Simulation summary

formula & case & method & remark & result \\
\hline
amorphous HfO$_{2}$ surface with an OH density of 6.7 nm⁻² & reaction O-[C6H11]* + HfCp(NMe2)3 → O-Hf(C5H5)(NMe2)2* + [C6H11]NMe2 (HfCp(NMe2)3 = (cyclopentadienyl)tris(dimethylamido)hafnium) at a full inhibitor layer of 3-hexyne (bound by hexyne + H* → C6H11*; 2.5 per nm²), lateral cell area: 1.19 nm² & r²SCAN+rVV10 & an unconfirmed saddle; one patch of a glass that a learned potential made & Bader charge of the reacting O atom at the transition state -1.27 e; Bader charge of the reacting C atom at the transition state 0.61 e; Bader charge of the reacting Hf atom at the transition state 2.44 e; Bader charge of the reacting N atom at the transition state -1.09 e \\
hydroxylated monoclinic ZrO2(-111), with 4.5 bridging OH per nm² & reaction Ru(tmm)(CO)3 → Ru(tmm)(CO)2* + CO (Ru(tmm)(CO)3 = tricarbonyl(trimethylenemethane)ruthenium) at a full inhibitor layer of bis(dimethylamino)dimethylsilane (bound by SiMe2(NMe2)2 + H* → SiC4H12N* + C2H7N; 2.3 per nm²), less one molecule per cell,, 1.33 nm² cell & r²SCAN+rVV10 & an unconfirmed saddle & Bader charge of the reacting O atom at the transition state -1.22 e; Bader charge of the reacting Ru atom at the transition state 0.93 e; Bader charge of the reacting C atom at the transition state 1.11 e \\
amorphous Al2O3 with 7.2 OH per nm² & reaction O-H* + MoCl5 → O-MoCl4* + HCl at a full inhibitor layer of iodoethane (bound by EtI + H* → C2H5* + HI; 4.5 per nm²), less one molecule per cell,, 1.11 nm² cell & r²SCAN+rVV10 & one patch of a glass that a learned potential made; the slab has a lower form & Bader charge of the reacting O atom at the transition state -1.28 e; Bader charge of the reacting H atom at the transition state 0.54 e; Bader charge of the reacting Mo atom at the transition state 2.19 e; Bader charge of the reacting Cl atom at the transition state -0.55 e \\
amorphous SiO$_{2}$ surface with an OH density of 4.1 nm⁻² & reaction O-H* + Mo(C6H6)2 → O-Mo(C6H6)(C6H6·H)* at a full inhibitor layer of acetic acid (bound by AcOH + OH* → C2H3O2* + H2O; 3.4 per nm²), less one molecule per cell,, lateral cell area: 1.45 nm² & r²SCAN+rVV10 & an unconfirmed saddle; one patch of a glass that a learned potential made; the slab has a lower form & Bader charge of the reacting O atom at the transition state -1.47 e; Bader charge of the reacting H atom at the transition state 0.46 e; Bader charge of the reacting Mo atom at the transition state 1.23 e; Bader charge of the reacting C atom at the transition state -0.17 e \\
amorphous Ta$_{2}$O$_{5}$ surface with an OH density of 4.7 nm⁻² & reaction O-H* + Hf(NMe2)4 → O-Hf(NMe2)3* + HNMe2 (Hf(NMe2)4 = tetrakis(dimethylamido)hafnium) at a full inhibitor layer of acetylacetone (enol) (bound by Hacac + OH* → C5H7O2* + H2O; 3.1 per nm²), less one molecule per cell,, lateral cell area: 1.27 nm² & r²SCAN+rVV10 & one patch of a glass that a learned potential made; other bonds change too; the slab has a lower form & Bader charge of the reacting O atom at the transition state -1.31 e; Bader charge of the reacting H atom at the transition state 0.58 e; Bader charge of the reacting Hf atom at the transition state 2.58 e; Bader charge of the reacting N atom at the transition state -1.24 e \\
amorphous InGaZnO$_{4}$ surface with an OH density of 6.9 nm⁻² & reaction O-[C3H9Si]* + HfCl4 → O-HfCl3* + [C3H9Si]Cl at a full inhibitor layer of (dimethylamino)trimethylsilane (bound by SiMe3(NMe2) + H* → SiC3H9* + C2H7N; 3.4 per nm²), lateral cell area: 1.16 nm² & r²SCAN+rVV10 & one patch of a glass that a learned potential made; the slab has a lower form & Bader charge of the reacting O atom at the transition state -1.31 e; Bader charge of the reacting Si atom at the transition state 2.92 e; Bader charge of the reacting Hf atom at the transition state 2.50 e; Bader charge of the reacting Cl atom at the transition state -0.74 e \\
disordered RuO$_{2}$ on Ru(0001) with an OH density of 3.8 nm⁻² (ruthenium native-oxide model) & reaction RuO4 → RuO3* + O*, lateral cell area: 1.57 nm² & r²SCAN+rVV10 & one patch of a glass that a learned potential made & Bader charge of the reacting O atom at the transition state -0.86 e \\
Cu$_{2}$O(100) with a bridging OH density of 5.6 nm⁻², as a model of the native oxide on Cu & reaction O-H* + RuCpEt(CO)2 → O-RuEt(CO)2* + CpH (RuCpEt(CO)2 = dicarbonyl(cyclopentadienyl)(ethyl)ruthenium), lateral cell area: 1.43 nm² & r²SCAN+rVV10 & - & Bader charge of the reacting O atom at the transition state -1.11 e; Bader charge of the reacting H atom at the transition state 0.35 e; Bader charge of the reacting Ru atom at the transition state 1.00 e \\
amorphous WO3 with 4.1 OH per nm² (a model of tungsten's native oxide) & reaction O-[C3H9Si]* + Hf(NMe2)4 → O-Hf(NMe2)3* + [C3H9Si]NMe2 (Hf(NMe2)4 = tetrakis(dimethylamido)hafnium) at a full inhibitor layer of (dimethylamino)trimethylsilane (bound by SiMe3(NMe2) + H* → SiC3H9* + C2H7N; 2.7 per nm²), 1.46 nm² cell & r²SCAN+rVV10 & a surface atom is drawn up, over an unknown barrier; an unconfirmed saddle; one patch of a glass that a learned potential made & Bader charge of the reacting O atom at the transition state -1.34 e; Bader charge of the reacting Si atom at the transition state 2.99 e; Bader charge of the reacting Hf atom at the transition state 2.46 e; Bader charge of the reacting N atom at the transition state -1.39 e \\
amorphous Si$_{3}$N$_{4}$ with 4.3×10¹⁴ cm⁻² NH$_{2}$ and 4.3×10¹⁴ cm⁻² NH & reaction [C11H19O2]* + Mo(CO)6 → [C11H19O2]Mo(CO)5* + CO at a full inhibitor layer of 2,2,6,6-tetramethyl-3,5-heptanedione (enol) (bound by Hthd + NH2* → C11H19O2* + NH3; 1.7 per nm²), less one molecule per cell,, lateral cell area: 1.16 nm² & r²SCAN+rVV10 & one patch of a glass that a learned potential made; the reference layer relaxed to a lower form; the slab has a lower form & Bader charge of the reacting O atom at the transition state -1.23 e; Bader charge of the reacting Mo atom at the transition state 1.48 e; Bader charge of the reacting C atom at the transition state 1.13 e \\
W (110), bare & reaction [C4H10O3P]H* + Hf(NEtMe)4 → [C4H10O3P]Hf(NEtMe)3* + HNEtMe (Hf(NEtMe)4 = tetrakis(ethylmethylamido)hafnium) at a full inhibitor layer of butylphosphonic acid (bound by BuPO3H2 → PC4H10O3* + ½ H2; 5.4 per nm²), less one molecule per cell,, lateral cell area: 1.48 nm² & r²SCAN+rVV10 & an unconfirmed saddle; the reference layer relaxed to a lower form & Bader charge of the reacting O atom at the transition state -1.49 e; Bader charge of the reacting H atom at the transition state 0.61 e; Bader charge of the reacting Hf atom at the transition state 2.39 e; Bader charge of the reacting N atom at the transition state -1.26 e \\
amorphous TiO$_{2}$ surface with an OH density of 4.1 nm⁻² & reaction Mo(MeCp)(CO)2(NO) → Mo(MeCp)(CO)(NO)* + CO (Mo(MeCp)(CO)2(NO) = dicarbonyl(methylcyclopentadienyl)(nitrosyl)molybdenum), lateral cell area: 1.46 nm² & r²SCAN+rVV10 & one patch of a glass that a learned potential made & Bader charge of the reacting O atom at the transition state -1.16 e; Bader charge of the reacting Mo atom at the transition state 1.70 e; Bader charge of the reacting C atom at the transition state 1.12 e \\